First-principles data

bare anatase TiO2(101), etch step *TiF2 + HF(g) → *TiF2-F + H (on 1 O) (HF splitting its H-F bond; once the site has reacted with 2 HF), 1.16 nm² cell by transition-state theory on RPBE//r²SCAN+rVV10 (remark: not checked against measurements; a lower path may exist) => log10 of the rate per vacant site in s⁻¹ for barrier crossing from the gas phase, 1 Torr and 25 °C -1.9, log10 of the rate per vacant site in s⁻¹ for barrier crossing from the gas phase, 1 Torr and 250 °C 0.0, log10 of the rate per vacant site in s⁻¹ for barrier crossing from the gas phase, 1 Torr and 600 °C 1.0, lg(k/s⁻¹) at 25 °C, reactant already adsorbed 5.4, lg(k/s⁻¹) at 250 °C, reactant already adsorbed 8.4
molybdenum (Im-3m), interstitial chlorine atom, other low-energy Cl position, CN = 6 (Mo), 1.58 Å to the nearest regular Mo lattice site by RPBE on rescaled r²SCAN geometries (remark: not checked against measurements) => ZPE-uncorrected site energy measured from the r2SCAN-preferred chlorine site (4-fold coordinated by molybdenum) 0.17 eV
amorphous InGaZnO4 with 6.9 OH/nm², reaction O-H* + O-MoO2Cl* → (O)2MoO2* + HCl (later ligand exchange; following O-H* + MoO2Cl2 → O-MoO2Cl* + HCl; the grafted Mo is bonded to one O and one OH of the surface), surface cell area 1.16 nm² by rev-vdW-DF2//r²SCAN+rVV10 (remark: not checked against measurements; one patch of a glass that a learned potential made) => ΔE to the non-interacting products (reaction energy) 0.82 eV, reaction energy ΔE before by-product desorption, products adsorbed 0.41 eV, energy needed to release the adsorbed product into the gas phase 0.41 eV
perovskite (SrTiO3)_4 containing 1 substitutional Ge at Ti positions, sp. gr. P4/m, zero-stress lattice held fixed, one domain at 0 K, pseudocubic a, b, c from shortest to longest by DFT (PBEsol) (remark: the same calculation in r2SCAN+rVV10 missed its lab check; omits the quantum motion that keeps real SrTiO3 non-polar) => ⟨εs⟩ 215, static κ along the a axis 257, static dielectric constant along b 257, c-axis static κ 130
gaseous InClI, name: chloroiodoindium by binary-encounter-Bethe (BEB) theory on Hartree-Fock orbitals with an ωB97M-V threshold (remark: not checked against measurements) => maximum total EI cross section 12.2 Å², electron energy at which the ionization cross section peaks 62 eV
substitutional N on the O site in amorphous In-Zn-O (In:Zn = 5:1), at an O site originally bonded to Zn at 2.04 Å, In at 2.27 Å, In at 2.32 Å, In at 2.43 Å, In at 2.53 Å by r2SCAN meta-GGA (remark: a learned potential made the glass; not checked against measurements, and a related check on crystals missed; a single hole may be bound too weakly; one site in one model) => Ec − ε(0/+1) 0.18 eV, Ec − ε(-1/0) 0.16 eV, ε(0/+1) − Ev 0.69 eV, ε(-1/0) − Ev 0.71 eV
a-InGaZnO (In:Ga:Zn = 4:1:1), O atom (bonded to 4 In; 3.36 Å from the defect) at an O vacancy holding one H (charge +1; as H on metal; the missing O was bonded to 3 In and 1 Ga; nearest metals In at 2.2 Å, In at 2.2 Å, In at 2.3 Å, Ga at 2.4 Å and In at 3.1 Å) by r2SCAN meta-GGA (remark: not checked against measurements; a learned potential made the glass; without the cell's charged background, about 0.2 eV higher per unit of positive charge; with the core hole its sign may differ) => O 1s binding energy shift without final-state effects, relative to the O average in the defect-free film -0.19 eV, initial-state chemical shift of the O 1s XPS binding energy from the same atom's defect-free value 0.07 eV
D022 Al3Ti(112) with one adsorbed Cl atom per cell, surface cell area 110 Å² by LAK + Boltzmann transport (remark: the same calculation in r2SCAN missed its lab check on pure metals) => diffuse scattering fraction 1 - p (0 for specular scattering) 0.879, resistivity size-effect coefficient per surface, Δρ × t, thick-film limit, average over current directions 22.21 μΩ cm nm, dρ/d(1/t) per surface in the thick-film limit, J ∥ [11-1] 26.19 μΩ cm nm, dρ/d(1/t) per surface in the thick-film limit, J ∥ [1-10] 18.23 μΩ cm nm, diffuse-scattering cross-section of a single defect 20.8 Å², increase in ρt over the clean surface, normalized to 1 defect per nm² 5.25 μΩ cm nm
reaction acac* → CH3C(CH)O* + CH3CO* on Al-terminated RuAl(100), acac: acetylacetonate by harmonic transition-state theory on optB88-vdW//rev-vdW-DF2 (remark: the same calculation in rev-vdW-DF2 missed its lab check on barriers) => log10 of the forward rate constant in s⁻¹ at 200 °C 8.8, log10 of the forward rate constant in s⁻¹ at 300 °C 9.6, log10 of the forward rate constant in s⁻¹ at 400 °C 10.1, log10 of the site-normalized backward rate constant in s⁻¹ at unit coverages, 300 °C 10.6
amorphous ternary oxide containing indium and gallium in a mole ratio of 1 to 1, In atom (bonded to 5 O; 3.68 Å from the defect) at an O vacancy holding one H (charge -1; as H on metal; the missing O was bonded to 1 In and 2 Ga; nearest metals Ga at 1.9 Å, Ga at 2.1 Å, In at 2.2 Å, In at 3.5 Å and Ga at 3.7 Å) by r2SCAN meta-GGA (remark: not checked against measurements; a learned potential made the glass; metals trap two of the electrons, and in HSE06 such forms are almost never as stable as charge +1; without the cell's charged background, about 0.2 eV higher per unit of positive charge; with the core hole its sign may differ) => In 1s binding energy shift without final-state effects, relative to the In average in the defect-free film 0.11 eV, initial-state chemical shift of the In 1s XPS binding energy from the same atom's defect-free value -0.23 eV
isolated Ru adatom on Cu(100) whose top layer contains Si at a fraction of 1/4 by r²SCAN+rVV10 (remark: functionals disagree on its spin; the added element's arrangement is assumed) => nearest Cu neighbor distance in the transition-state geometry of the most favorable hop 2.35 Å, adatom z coordinate at the saddle point of the easiest hop, with the clean surface's topmost atom at z = 0 1.71 Å, Bader charge at the saddle point of the lowest-barrier hop 0.09 e, magnitude of the Hirshfeld atomic spin population N↑ − N↓ of the adatom at the easiest hop's saddle point 2.28 μB
osmium (P63/mmc), silicon diffusion via vacancies, substituting for Os, as a complex with a vacant Os site by RPBE on r²SCAN geometries (remark: not checked against measurements) => activation energy for migration within the (001) plane 2.41 eV, upper limit on the migration energy for diffusion in all three dimensions 2.45 eV, energy of the highest solute–vacancy exchange transition state above the lowest-energy solute–vacancy pair 0.37 eV, vacancy–solute binding energy, positive for attraction 0.49 eV
amorphous HfO2 with 6.7 OH/nm², reaction O-H* + HfI4 → O-HfI3* + HI at a full inhibitor layer of butylphosphonic acid (bound by BuPO3H2 + OH* → PC4H10O3* + H2O; 3.3 per nm²), at a gas pressure of 10 Pa, in a 1.19 nm² simulation cell by transition-state theory on r²SCAN+rVV10 (remark: not checked against measurements; from a constrained structure, not a true saddle; one patch of a glass that a learned potential made; the true top may be higher; with estimated vibrations) => log₁₀ of the Arrhenius prefactor for the surface reaction starting from the adsorbed state, in s⁻¹, at 250 °C 12.0, log10 k_fwd (k_fwd in s⁻¹, adsorbed reactant) at 250 °C 1.6
Si(100)-p(2×2) (clean, buckled dimers), surface Si atom (bonded to 3 Si, and to Al of the adsorbate; 0.2 Å below the adsorbate-free surface's top heavy atom) beside intact adsorbed AlMe2Cl, adsorbed at a surface density of 0.85 × 10¹⁴ per cm² by PBEsol ΔSCF on r²SCAN+rVV10 geometries (remark: its lab check passed, but had no case like this; partly dissociated, with a bond stretched by over 18%; at best metastable, as a reacted form is lower) => Si 2p3/2 XPS binding energy referred to the vacuum level of the surface before adsorption and calibrated to a single measured peak 104.05 eV, Si 2p3/2 chemical shift referenced to the substrate's own Si 2p3/2 line -0.29 eV
methylated amorphous SiO2 (a model of SiOCH), with 2.8 Si-CH3 and 1.4 OH per nm², H2 adsorbed on a full inhibitor layer of butyl(dimethylamino)dimethylsilane (bound by SiMe2(nBu)(NMe2) + H* → SiC6H15* + C2H7N; 0.7 per nm²), 1.45 nm² cell, gas at 10 Pa by transition-state theory on r²SCAN+rVV10 (remark: this method missed its lab check on layers' densities and losses; one patch of a glass that a learned potential made; the slab may have a lower form) => log10 of the equilibrium fractional coverage of the molecular (non-dissociated) precursor state at 250 °C, ignoring its reactions -6.0
one Mo adatom on free-standing monolayer 1H-MoS2 with two S vacancies, one per face at the closest possible separation, under 4% biaxial tensile strain by HSE06+rVV10 on r²SCAN+rVV10 geometries (remark: not checked against measurements; assumes that the spin changes freely; leaving the opening costs more) => energy barrier for passing through the monolayer from the landing site 1.28 eV, out-of-plane migration barrier through the layer, starting at the deepest site 1.23 eV
hydrolysis of the Si–H bond of SiHF2-H in water, +3 explicit H2O, pure H2O, associative by DLPNO-CCSD(T)/CBS//B3LYP-D4 plus ωB97M-V/SMD solvation (remark: this method missed its lab check) => Gibbs energy change ΔG for forming the prereaction complex from the separated reactants at 25 °C 25.9 kJ mol⁻¹, Gibbs energy of activation for TS1 measured from the separated reactants (Si-O formation and H transfer, 25 °C) 59.3 kJ mol⁻¹, free energy of the second transition state (Si–H bond breaking and hydrogen transfer) with respect to the isolated reactants at 25 °C 76.0 kJ mol⁻¹, ΔG of the product complex vs. separated reactants (25 °C) -80.5 kJ mol⁻¹
gallium nitride, arsenic-for-nitrogen substitution, charge +1, spin 1/2, about C1 symmetry, nucleus: As with 4 Ga at 2.28 to 2.36 Å, part of the defect and with the most spin by HSE06 hybrid DFT => quadrupole coupling constant e²qQ/h of ⁷⁵As 240 MHz, quadrupole asymmetry parameter 0.04, spin density integrated over the atom's Voronoi cell 0.397 electrons, Ns↑ − Ns↓ in the atom's PAW sphere 0.003 electrons, p-orbital spin population in the atom's PAW sphere 0.247 electrons, d contribution to the site's PAW-sphere spin magnetisation 0.002 electrons
two-atom system of uncharged Mg and Zr in free space, for the lowest state found, signed by the polarity of the zirconium end by scalar-relativistic r²SCAN => dipole moment function μ(R) at R = 1.1 Å 2.47 D, dipole moment function μ(R) at R = 1.2 Å 2.45 D, dipole moment function μ(R) at R = 1.3 Å 2.59 D, dipole moment function μ(R) at R = 1.4 Å 2.75 D, dipole moment function μ(R) at R = 1.5 Å 2.87 D, dipole moment function μ(R) at R = 1.6 Å 2.37 D
adsorbate-free W(100), one impact of a neutral 25 eV He atom, incidence along the surface normal, impact parameters of 1.87 Å and 1.94 Å with respect to two first-layer W atoms, surface temperature 0 K, depth counted downward from the top host atom by r²SCAN molecular dynamics (remark: one trajectory, not a mean) => kinetic energy of the substrate at t = 66.7 fs 0.47 eV
HfO2/SiO2 dielectric stack on the (001) surface of Si0.75Ge0.25 constrained in plane to the Si lattice constant, Si atom (bonded to 3 O at 1.62 to 1.67 Å and 1 Si at 2.52 Å; 1.4 Å from the defect's centre; 2.4 Å into the amorphous SiO2 from the Si0.75Ge0.25/SiO2 interface at the channel's upper face) at an O vacancy (charge 0; 2.2 Å into the amorphous SiO2 from the Si0.75Ge0.25/SiO2 interface at the channel's upper face) in a stack by HSE06 ΔSCF (remark: atoms' shifts narrowly missed their lab check; one small model of the interface; the alloy is an ordered stand-in; the frozen core made Si's shifts 12% too large in test molecules) => change in the same atom's Si 2p binding energy on introducing the defect -0.68 eV
H adatom on the Ru(0001) surface with an initial CO areal density of 3.8 nm⁻², 1.59 nm² surface supercell by rev-vdW-DF2 => shortest H–Ru bond length between adsorbate and surface 1.88 Å
amorphous ternary oxide containing indium and zinc in a mole ratio of 1 to 3, Zn atom (bonded to 4 O; 3.29 Å from the defect) at an O vacancy (charge +2; the missing O was bonded to 4 In; nearest metals In at 2.2 Å, In at 2.5 Å, In at 2.6 Å, In at 2.6 Å and Zn at 2.9 Å) by r2SCAN meta-GGA (remark: not checked against measurements; a learned potential made the glass; without the cell's charged background, about 0.2 eV higher per unit of positive charge; with the core hole its sign may differ) => Zn 1s binding energy shift without final-state effects, relative to the Zn average in the defect-free film 0.01 eV, initial-state chemical shift of the Zn 1s XPS binding energy from the same atom's defect-free value 0.17 eV
the gas-phase dissociative ionization e⁻ + SiMe(CF3) → SiMe⁺ + CF3 + 2 e⁻ by B2GP-PLYP-D3(BJ)//ωB97X-D3(BJ) (remark: not checked against measurements) => Eth (thermochemical, 0 K) 10.00 eV
(001)-oriented polar orthorhombic Hf0.5Zr0.5O2 film (space group Pca2_1) between two short-circuited IrAl(110) electrodes, 8 cation planes thick, ordered alloy, CsCl-type IrAl strained to fit the film, abrupt single-domain model, polarization counted from cubic fluorite, at the interface that the polarization points toward by r²SCAN+rVV10 (remark: not checked against measurements) => 2D density of Zr(film)···Al(electrode) close contacts 6.3 per nm², min. contact length (film Zr to electrode Al) 2.91 Å, mean contact distance d(Zr_film–Al_electrode) 3.10 Å, 2D density of Hf(film)···Al(electrode) close contacts 7.6 per nm², min. contact length (film Hf to electrode Al) 2.93 Å, mean contact distance d(Hf_film–Al_electrode) 3.17 Å
an N vacancy in a stack of amorphous Al2O3 between TaN(001) electrodes, 4.4 Å inside the electrode from interface 1, at a site bonded to 6 Ta, 8.0×10¹³ per cm² by HSE06 hybrid DFT (remark: one site in one model; includes a wider rearrangement of the stack; only its sign was checked against measurements) => electron barrier shift (positive for an increase in effective work function) 0.05 eV
4H-SiC (P63mc), F on C's site, on the quasi-cubic site of C, net spin 0 μB at charge +1 and 1 μB at charge 0 by HISS (remark: from an extrapolated curve; such barriers missed their lab check, and real ones can be far lower) => classical barrier for electron capture at charge state +1 (configuration-coordinate diagram) 0.02 eV, Eb (Marcus), electron capture, q = +1 0.03 eV, Marcus-theory energy barrier to hole capture, initial charge 0 2.21 eV
antipolar orthorhombic (Pbca) HfO2 with Sb on 18.8% of the cation sites and compensating vacancies on 4.69% of the O sites, stress-free, one quasi-random Hf26Sb6O61 cell by r²SCAN+rVV10 (remark: a more distorted form of the stress-free antipolar phase is lower) => volume per cation site 33.93 Å3
amorphous In-Ga-Zn oxide (In:Ga:Zn = 1:4:1), In atom (bonded to 4 O and 1 H; to 5 O without the defect; 1.90 Å from the defect) at an O vacancy holding one H (charge +1; as H on metal; the missing O was bonded to 1 In and 2 Ga; nearest metals Zn at 2.0 Å, In at 2.3 Å, Ga at 2.7 Å, Ga at 3.1 Å and Ga at 3.4 Å) by r2SCAN meta-GGA (remark: not checked against measurements; a learned potential made the glass; includes a lasting rearrangement of the glass; without the cell's charged background, about 0.2 eV higher per unit of positive charge; with the core hole its sign may differ) => In 1s binding energy shift without final-state effects, relative to the In average in the defect-free film 0.26 eV, initial-state chemical shift of the In 1s XPS binding energy from the same atom's defect-free value 0.06 eV
O vacancy–Cl complex near the amorphous Al2O3/bixbyite In2O3(001) interface, 0.0 Å away from interface 1, within the bixbyite In2O3 by HISS (remark: one site in one model; shallow levels aren't counted; includes a wider rearrangement of the stack) => lowest-energy charge state throughout the gap of In2O3 (bixbyite) 1 e
beta-silicon nitride, complex of a carbon-for-nitrogen substitution and a phosphorus-for-silicon substitution, charge 0, C1 symmetry, local vibrational mode: the 2nd highest of 2, mostly of atoms other than the defect's P and C, in a phonon gap by RPBE at r²SCAN's lattice (remark: its lab check passed, but had no case like this) => harmonic vibrational frequency 829 cm^-1
otherwise adsorbate-free Si0.25Ge0.75(001) 2×1 surface, epitaxially strained to Si (−3.0%), reaction Cl* + H* → HCl(g) (recombinative desorption) at the two atoms of one dimer (Si-Cl and Si-H), surface cell area 2.36 nm² by transition-state theory on RPBE//r²SCAN+rVV10 (remark: r2SCAN+rVV10 missed its lab check on barriers; one random arrangement of the alloy; the products lie above the transition state; the saddle may be that of another motion) => log₁₀ of the first-order rate constant for barrier crossing at 300 °C, in s⁻¹ -4.9, log₁₀ of the first-order rate constant for barrier crossing at 400 °C, in s⁻¹ -2.0, log₁₀ of the first-order rate constant for barrier crossing at 500 °C, in s⁻¹ 0.2